formula	symmetry	case	functional	direction-averaged lattice thermal conductivity at 300 K from the phonon BTE with a machine-learning interatomic potential [W m-1 K-1]	κL along the highest-κL direction (BTE, MLIP, 300 K) [W m-1 K-1]	lattice contribution to the thermal conductivity at 300 K, minimized over direction (Boltzmann equation, ML interatomic potential) [W m-1 K-1]	κph anisotropy ratio (max/min, 300 K, MLFF + BTE)	MLIP-BTE average κ_lat at 300 K with no isotope scattering [W m-1 K-1]	average phonon linewidth-to-frequency ratio at 300 K from the Boltzmann transport equation with a machine-learned interatomic potential [%]
InAlSb₂ (indium aluminum antimonide)	R3m, no. 160	temperature: 300, grain: 20	Boltzmann equation in PET-MAD, on a structure that the potential relaxed and DFT didn't	14.23	15.25	12.19	1.25	14.35	0.60
MgCd₇O₈ (magnesium cadmium oxide)	P3m1, no. 156	temperature: 300	Boltzmann equation in PET-MAD, on a structure that the potential relaxed and DFT didn't	5.52	7.62	4.47	1.70	5.69	1.80